{"compound": "one Nb atom on free-standing monolayer 1H-MoS2 with Nb in place of one Mo", "system": "at the saddle point for penetration through the sheet", "method": "r²SCAN+rVV10", "minimum Nb-Nb interatomic separation [Å]": 2.87, "E_def of the sheet [eV]": 7.41}